DFT results

PBEsol run on Ca6Ge2OS (C2/m) finished: mean atomic volume = 23.7 Å³/atom
PET-OMat-S (machine-learned potential) run on Mn2VPO7 (Cm) finished: mean atomic volume = 12.6 Å³/atom
PBE run on calcium cadmium fluoride (CaCdF4) (P4/mmm) finished: mean atomic volume = 13.9 Å³/atom
PBE run on intermetallic TaIn (Pm-3m) finished: mean atomic volume = 19.7 Å³/atom
r2SCAN run on Hf3P2S3 (P-62m) finished: mean atomic volume = 19.5 Å³/atom
PBEsol run on platinum germanide (Pt2Ge) (I4/mmm) finished: mean atomic volume = 16.4 Å³/atom
r2SCAN run on InGa2PSb2 (Cm) finished: mean atomic volume = 27.6 Å³/atom
PBE+D3(BJ) run on yttrium zirconium chloride (YZrCl2) (R3m) finished: mean atomic volume = 24.6 Å³/atom